Calculated properties

Compound  Space group  Case  Method  Remark  Result
surface reaction SiH₂_ads → SiH_ads + H_ads on single-crystal Co(0001)  -  -  r2SCAN+rVV10//rev-vdW-DF2  the same calculation in rev-vdW-DF2 missed its lab check; no saddle was found on the path  top of the proposed energy profile, referenced to the adsorbed reactant 0.41 eV
TaN  Fm-3m  randomly placed H atoms on N sites, 12.0 per 100 lattice sites, or 24% of the N sites, atoms at rest, averaged over directions  r2SCAN + Kubo-Greenwood on PBEsol geometries  not checked against measurements; the perfect host distorts too; part may come from the host's own distortion  residual electrical resistivity 145 μΩ-cm; ratio of residual resistivity ρ0 to defect content 12 μΩ cm per % of sites
InGaZnO₄ with an amorphous structure  -  O atom (neighbours Zn at 1.91 Å (which has 4 O), In at 2.09 Å (5 O), In at 2.18 Å (6 O), In at 2.27 Å (6 O)), pristine, quenched model 4  HSE06 ΔSCF on r2SCAN geometries  not checked against measurements; a learned potential made the glass  O 1s XPS binding energy shift vs. the mean over O atoms in the defect-free film 0.20 eV
platinum dialuminide  No. 225  oxygen interstitial (Oᵢ), ground-state configuration, O adjacent to 2 Al and 1 Pt, for H₂O reacting to give dissolved O and free H₂  PBEsol on rescaled r2SCAN geometries  not checked against measurements; a lower, broken-up form of the interstitial isn't counted  solution energy without ZPE correction 1.09 eV; E_sol incl. r2SCAN ZPE 0.87 eV
bare m-HfO₂(001) surface  -  ordered monolayer of the thiol C12H10S (R-SH → RS* + H*, R = biphenyl-4-yl, H* on a surface anion), 2-molecule cell, 3.79 molecules/nm²  r2SCAN+rVV10 on rev-vdW-DF2 geometries  not checked against measurements  reaction energy per molecule relative to the uncoated surface and gas-phase molecules (negative = favorable) -2.35 eV
gas-phase reaction GaF2Cl → GaFCl + F  -  -  a collision-limit estimate on r2SCAN-D4//PBE0-D3(BJ)  not checked against measurements  upper-limit estimate of log10(k∞ / s⁻¹) at T = 200 °C -37.2; upper-limit estimate of log10(k∞ / s⁻¹) at T = 300 °C -27.7; upper-limit estimate of log10(k∞ / s⁻¹) at T = 400 °C -21.0
fcc Cu(111) / D022 Al3Ti(112) junction  -  stacking from bottom to top, 15:3 coincidence cell, strain ≤ 2.2%, close-packed rows rotated by 11° from one crystal to the next  PBEsol + Landauer transport  the same calculation in r2SCAN missed its lab check on sharp joins of pure metals; an idealized interface  area-normalized resistance 1.35 fΩ m²; average electron reflection coefficient, incident from the bottom Cu 67.8 %; R̄ for electrons incident from the upper Al₃Ti 29.0 %; Landauer G/A 0.3597 ×10¹⁵ S/m²
aluminum nitride  -  boron atom occupying an aluminum lattice site (B_Al), charge +1, spin 1/2, about Cs symmetry, nucleus: N with 4 Al at 1.88 to 1.91 Å, 2.91 Å from the atom with the most spin, mean of 2 alike  PBEsol on HSE06 geometries  -  ¹⁴N isotropic hyperfine coupling constant 2.19 MHz; nitrogen-14 anisotropic hyperfine parameter (A∥ − a)/2 2.92 MHz; quadrupolar coupling constant CQ for nitrogen-14 0.21 MHz; atomic spin population (Voronoi partitioning) 0.055 electrons
Σ7 (111) twist grain boundary in fcc Ir  -  -  RPBE  the same calculation in r2SCAN missed its lab check  grain boundary energy 0.813 J/m2
bare RuAl(110)  -  C atom (bonded to 2 H and C, and to 2 Ru of the surface; one of 2 alike) of intact adsorbed (2,4-dimethylpentadienyl)(ethylcyclopentadienyl)ruthenium, coverage 1.00 per nm²  r2SCAN ΔSCF on r2SCAN+rVV10 geometries  its lab check passed, but had no case like this; partly dissociated, with a bond stretched by over 18%  binding energy of the C 1s photoemission line (zero at the Fermi level, calibrated using one measured line) 284.14 eV
HfCl₄/F-covered GaN(0001), 3 F per 4 top Ga  -  adsorbed as the whole molecule, 0.95 per square nanometre  r2SCAN+rVV10  the slab has an unscreened polarization field; a bond of the surface opens  total Bader charge summed over the adsorbate atoms, net of nuclear charge 0.28 e; ΔE_vac on adsorption 0.05 eV
the gas-phase dissociative electron attachment e⁻ + CBrI → CBr + I⁻  -  -  PBE0-D3(BJ)//ωB97X-D3(BJ)  not checked against measurements  thermodynamic threshold energy at 0 K -0.88 eV